Relaxed structures from a DFT study of these cases:
- a Si dangling bond (backed by two Si and one O) with added NH2 near the interface of SiO2 on Si0.75Ge0.25(001) strained to Si
- a Si dangling bond (backed by two Si and one O) near the interface of SiO2 on Si0.75Ge0.25(001) strained to Si

They can include metastable forms and reference structures, such as a clean host or a free molecule. Learned potentials proposed many of the starting structures, and made any amorphous part.

A periodic cell (Ge20H7NO69Si113), relaxed in r2SCAN:
210
Lattice="10.8886 0 0 0 10.8886 0 0.5327 0.1803 30.2467" pbc="T T T"
O 0.275 0.017 0.015
O 2.846 8.203 0.156
O 8.35 2.714 0.251
Si 4.46 4.119 0.579
Si 1.692 7.104 0.591
Si 3.971 9.32 0.627
Si 1.181 1.193 0.722
Si 9.134 9.075 0.742
Si 7.285 1.558 0.77
Si 7.442 7.372 0.783
Si 9.438 3.806 0.856
Si 2.843 5.398 1.817
Si 2.841 0.049 1.933
Si 5.691 2.76 2.03
Si 8.308 5.525 1.996
Si 0.1 8.187 1.952
Si 5.584 8.204 1.966
Si 8.31 10.837 2.1
Si 10.919 2.593 2.2
Si 4.214 1.409 3.309
Si 1.511 4.064 3.3
Si 4.201 6.77 3.259
Si 1.468 9.563 3.317
Si 6.982 4.145 3.403
Si 9.708 6.806 3.38
Si 6.859 9.557 3.416
Si 9.591 1.283 3.545
Si 2.861 8.177 4.641
Si 2.88 2.763 4.703
Ge 5.526 5.448 4.75
Si 8.305 8.191 4.714
Ge 5.504 0.029 4.784
Si 8.288 2.756 4.797
Ge 0.15 5.405 4.751
Ge 0.129 10.824 4.835
Ge 1.525 1.396 6.146
Ge 1.533 6.838 6.125
Ge 6.949 6.84 6.143
Si 4.152 9.5 6.131
Ge 6.915 1.41 6.191
Si 4.186 4.079 6.16
Si 9.664 4.059 6.174
Si 9.616 9.482 6.192
Si 8.308 5.431 7.52
Si 2.866 5.452 7.54
Si 5.545 8.196 7.522
Si 11.004 8.155 7.533
Si 2.847 10.873 7.529
Si 8.292 10.888 7.547
Si 11.017 2.725 7.553
Si 5.539 2.761 7.561
Si 4.179 1.381 8.879
Si 9.639 1.372 8.917
Si 1.511 4.072 8.893
Si 6.951 4.087 8.901
Si 4.207 6.834 8.908
Si 9.651 6.793 8.885
Si 1.479 9.516 8.888
Si 6.915 9.536 8.895
Si 8.294 8.165 10.224
Si 2.878 2.742 10.275
Si 8.302 2.749 10.294
Ge 5.575 5.443 10.292
Ge 11.003 5.405 10.275
Si 2.853 8.203 10.276
Ge 5.526 10.912 10.273
Ge 10.996 10.862 10.297
Si 9.597 9.476 11.649
Ge 1.53 1.375 11.687
Ge 6.893 1.418 11.705
Si 4.22 4.071 11.696
Si 9.655 4.066 11.71
Ge 1.516 6.794 11.674
Ge 6.976 6.835 11.703
Si 4.166 9.57 11.687
Si 10.941 8.106 13.009
Si 5.557 8.24 13.005
Si 8.226 10.827 12.992
Si 11.037 2.722 13.058
Si 2.913 5.436 13.072
Si 8.336 5.434 13.103
Si 2.859 10.908 13.14
Si 5.539 2.786 13.164
Si 9.604 1.293 14.263
Si 1.42 9.433 14.321
Si 1.556 4.063 14.414
Si 4.267 6.891 14.38
Si 6.882 9.531 14.435
Si 6.977 4.138 14.511
Si 9.652 6.803 14.502
Si 4.187 1.424 14.564
Si 10.899 10.755 15.594
Si 8.373 2.657 15.717
Si 2.805 8.164 15.712
Ge 11.094 5.417 15.826
Ge 5.771 5.746 15.849
Si 8.282 8.225 15.807
Si 3.028 2.979 15.948
Ge 5.582 10.923 15.91
O 1.08 0.892 16.3
Si 10.084 3.62 16.99
Si 4.208 4.609 17.088
Si 1.814 6.582 17.138
Si 3.964 9.616 17.102
Si 9.423 9.762 17.107
Si 7.297 1.165 17.166
Si 0.817 2.007 17.447
O 2.324 2.627 17.45
Ge 6.954 7.181 17.501
O 3.028 5.611 17.662
O 8.372 10.91 17.66
H 3.038 10.539 17.816
O 5.017 3.977 18.352
H 9.669 3.989 18.356
O 9.996 8.975 18.431
O 6.796 2.006 18.474
O 1.106 7.223 18.458
Si 5.369 8.578 18.606
O 11.211 1.206 18.766
Si 6.323 3.417 19.113
O 7.559 4.476 19.122
O 9.594 6.432 19.219
Si 10.636 7.688 19.192
Si 8.015 6.025 19.389
O 5.973 9.874 19.44
O 4.805 7.548 19.763
Si 10.938 1.261 20.355
O 5.856 3.165 20.625
O 9.35 1.216 20.728
O 11.044 8.166 20.683
O 0.697 2.638 20.866
Si 5.66 10.45 20.928
O 4.665 0.831 20.956
O 7.738 6.282 20.982
O 0.715 10.807 20.99
O 3.271 3.005 21.262
Si 4.59 7.715 21.365
Si 4.729 2.369 21.462
O 1.601 5.016 21.605
Si 10.942 9.472 21.636
O 7.051 10.939 21.565
O 3.057 7.317 21.691
Si 1.786 3.395 21.781
O 4.942 9.251 21.758
Si 8.605 0.298 21.851
O 9.363 9.756 21.89
O 5.543 6.74 22.222
Si 7.014 6.117 22.429
Si 2.354 6.12 22.518
O 6.934 4.575 22.936
O 5.236 2.488 22.996
O 0.795 9.2 23.038
O 8.738 1.022 23.283
O 1.49 2.893 23.285
O 3.512 5.29 23.291
O 7.754 6.97 23.59
O 1.394 6.736 23.655
Si 6.172 3.481 23.873
H 1.857 3.373 24.036
Si 0.702 8.087 24.204
O 10.064 7.736 24.509
O 7.198 2.568 24.729
Si 8.116 1.231 24.751
Si 3.885 5.156 24.848
O 5.233 4.279 24.925
Si 8.623 7.203 24.933
O 7.25 10.799 25.169
O 2.591 4.391 25.48
O 4.111 6.601 25.522
O 1.395 8.639 25.541
O 8.753 5.78 25.721
O 9.367 1.459 25.757
O 7.992 8.34 25.908
O 5.48 8.849 25.964
Si 6.94 9.547 26.163
H 2.855 10.603 26.181
O 0.838 2.663 26.445
Si 4.602 7.658 26.647
Si 2.181 9.42 26.722
Si 2.111 3.596 26.809
Si 10.217 2.22 26.894
O 9.432 3.608 27.242
Si 9.075 5.199 27.2
O 3.397 2.747 27.262
O 3.297 8.367 27.303
O 5.606 4.123 27.636
O 5.485 6.814 27.727
O 7.006 10.152 27.67
O 10.347 6.041 27.783
O 5.465 1.42 27.946
O 1.738 4.702 27.93
O 1.132 9.906 27.867
O 10.39 1.152 28.121
Si 4.739 2.846 28.14
O 7.777 5.47 28.12
Si 6.18 5.474 28.331
Si 6.223 0.212 28.722
Si 0.648 5.554 28.771
Si 11.001 10.701 28.841
H 1.049 2.67 29.294
O 9.852 9.681 29.382
O 1.442 6.764 29.481
O 5.159 10.186 29.534
N 1.966 2.366 29.597
H 7.68 7.354 29.595
O 7.277 0.926 29.708
H 2.532 3.187 29.721
O 4.474 3.173 29.722
O 10.85 4.576 29.855
O 5.849 5.39 29.927

A periodic cell (Ge20H7NO69Si113), relaxed in HSE06:
210
Lattice="10.8886 0 0 0 10.8886 0 0.5327 0.1803 30.2467" pbc="T T T"
O 2.849 8.205 0.171
O 8.339 2.724 0.263
Si 4.461 4.133 0.588
Si 1.693 7.11 0.6
Si 3.954 9.336 0.648
Si 1.13 1.165 0.738
Si 7.279 1.567 0.775
Si 7.443 7.367 0.812
Si 9.136 9.072 0.761
Si 9.433 3.81 0.856
Si 2.848 5.41 1.827
Si 2.794 0.025 1.967
Si 5.679 2.757 2.036
Si 8.3 5.515 2.014
Si 0.097 8.178 1.966
Si 5.581 8.214 1.969
Si 8.307 10.841 2.099
Si 10.916 2.613 2.194
Si 4.195 1.398 3.305
Si 1.519 4.066 3.302
Si 4.204 6.776 3.266
Si 1.462 9.532 3.349
Si 6.975 4.134 3.411
Si 9.703 6.798 3.387
Si 6.861 9.557 3.417
Si 9.6 1.279 3.536
Si 2.879 2.758 4.704
Si 2.861 8.16 4.659
Si 8.303 8.188 4.711
Si 8.293 2.748 4.791
Ge 0.15 5.398 4.753
Ge 5.523 5.444 4.751
Ge 0.123 10.816 4.84
Ge 5.497 10.916 4.779
Ge 1.521 1.393 6.145
Ge 1.531 6.824 6.135
Ge 6.946 6.838 6.142
Si 4.151 9.496 6.132
Ge 6.914 1.403 6.183
Si 4.182 4.075 6.16
Si 9.662 4.052 6.172
Si 9.607 9.477 6.194
Si 2.864 5.44 7.545
Si 8.306 5.425 7.513
Si 5.541 8.193 7.52
Si 10.999 8.15 7.529
Si 2.845 10.868 7.525
Si 8.286 10.881 7.545
Si 11.011 2.72 7.551
Si 5.539 2.757 7.552
Si 4.179 1.378 8.867
Si 9.632 1.368 8.909
Si 1.507 4.063 8.89
Si 6.949 4.082 8.891
Si 4.202 6.83 8.902
Si 9.647 6.789 8.876
Si 1.476 9.511 8.879
Si 6.911 9.53 8.89
Si 8.291 8.159 10.212
Si 2.877 2.735 10.264
Si 8.296 2.744 10.284
Ge 5.572 5.438 10.28
Ge 10.999 5.402 10.265
Si 2.847 8.199 10.266
Ge 5.522 10.908 10.264
Ge 10.991 10.857 10.284
Si 9.593 9.469 11.635
Ge 1.528 1.367 11.672
Ge 6.888 1.414 11.698
Si 4.215 4.066 11.681
Si 9.649 4.062 11.695
Ge 1.512 6.791 11.667
Ge 6.972 6.831 11.69
Si 4.158 9.566 11.674
Si 11.032 2.718 13.035
Si 10.934 8.107 12.999
Si 5.547 8.236 12.986
Si 8.224 10.818 12.977
Si 2.912 5.43 13.057
Si 8.33 5.429 13.086
Si 2.854 10.901 13.127
Si 5.529 2.783 13.151
Si 9.606 1.288 14.238
Si 1.417 9.432 14.311
Si 1.55 4.055 14.389
Si 4.261 6.887 14.362
Si 6.873 9.524 14.414
Si 4.176 1.42 14.548
Si 6.969 4.135 14.489
Si 9.64 6.802 14.481
Si 10.89 10.752 15.576
Si 8.368 2.65 15.678
Si 2.805 8.159 15.695
Ge 11.089 5.414 15.79
Ge 5.766 5.744 15.83
Si 8.259 8.212 15.786
Si 3.011 2.973 15.928
Ge 5.575 10.917 15.887
O 1.056 0.874 16.316
Si 10.07 3.621 16.949
Si 7.295 1.165 17.132
Si 4.197 4.602 17.062
Si 1.807 6.573 17.11
Si 3.963 9.611 17.088
Si 9.404 9.752 17.07
Si 0.798 2.013 17.436
O 2.304 2.627 17.423
Ge 6.94 7.175 17.494
O 3.019 5.604 17.632
O 8.364 10.907 17.621
H 3.034 10.535 17.791
O 5.016 3.977 18.321
H 9.633 4.005 18.302
O 6.798 2.018 18.43
O 1.089 7.212 18.422
O 9.984 8.96 18.383
Si 5.356 8.578 18.606
O 11.19 1.254 18.774
Si 6.314 3.413 19.088
O 7.545 4.475 19.124
O 9.585 6.432 19.204
Si 10.625 7.685 19.156
Si 8.01 6.021 19.383
O 5.958 9.868 19.444
O 4.788 7.553 19.762
Si 10.925 1.278 20.362
O 5.834 3.14 20.589
O 11.041 8.18 20.638
O 9.341 1.227 20.746
O 0.684 2.642 20.896
Si 5.656 10.439 20.933
O 4.656 0.813 20.968
O 7.747 6.285 20.976
O 0.703 10.813 20.969
O 3.262 2.989 21.266
Si 4.591 7.707 21.365
Si 4.721 2.356 21.45
O 1.608 5.006 21.625
Si 10.933 9.473 21.601
O 7.047 10.934 21.561
O 3.064 7.306 21.702
Si 1.786 3.387 21.798
O 4.947 9.239 21.765
Si 8.6 0.29 21.851
O 9.355 9.749 21.854
O 5.553 6.733 22.208
Si 7.025 6.116 22.421
Si 2.352 6.119 22.532
O 6.941 4.572 22.916
O 5.243 2.492 22.976
O 0.778 9.193 23.002
O 8.742 0.979 23.296
O 1.504 2.883 23.301
O 3.503 5.298 23.318
O 1.376 6.741 23.648
O 7.759 6.958 23.593
Si 6.181 3.479 23.849
H 1.884 3.35 24.05
Si 0.688 8.099 24.181
O 10.055 7.756 24.51
O 7.206 2.564 24.699
Si 8.124 1.232 24.757
O 5.247 4.272 24.907
Si 3.9 5.147 24.862
Si 8.62 7.212 24.936
O 7.251 10.815 25.201
O 2.626 4.36 25.505
O 4.127 6.583 25.545
O 1.394 8.666 25.501
O 8.766 5.798 25.734
O 9.369 1.49 25.756
O 7.977 8.351 25.902
O 5.472 8.854 25.962
Si 6.927 9.555 26.173
H 2.841 10.62 26.187
O 0.834 2.667 26.475
Si 4.595 7.667 26.65
Si 2.162 9.426 26.701
Si 2.092 3.612 26.836
Si 10.212 2.222 26.921
Si 9.071 5.205 27.21
O 3.356 2.74 27.346
O 9.43 3.617 27.256
O 3.279 8.375 27.277
O 5.567 4.168 27.623
O 5.475 6.846 27.749
O 6.962 10.153 27.685
O 10.332 6.046 27.81
O 1.104 9.899 27.837
O 1.729 4.738 27.927
O 5.464 1.453 27.956
O 10.357 1.113 28.107
O 7.758 5.475 28.108
Si 4.748 2.881 28.156
Si 6.167 5.501 28.337
Si 6.204 0.232 28.736
Si 0.64 5.566 28.79
Si 10.981 10.679 28.834
H 2.43 1.889 28.886
O 9.843 9.662 29.397
O 1.447 6.774 29.49
N 1.93 2.332 29.639
H 7.705 7.335 29.622
O 5.127 10.237 29.564
O 7.266 0.936 29.715
O 4.481 3.199 29.728
H 2.307 3.25 29.781
O 10.857 4.619 29.896
O 5.849 5.4 29.93
O 0.852 11.017 30.234
